First-principles data

Calculations on Ba on Si's site in 3C-SiC in F-43m with HSE06 yield a free-to-bound emission linewidth at 300 K (hole capture in charge state 0) of 0.45 eV.

With r2SCAN, we obtain for hexagonal lanthanum phosphate in P6_222 a √⟨u²⟩ per Cartesian component for La at 0 K of 0.033 Å, a √⟨u²⟩ per Cartesian component for P at 0 K of 0.042 Å and a √⟨u²⟩ per Cartesian component for O at 0 K of 0.061 Å.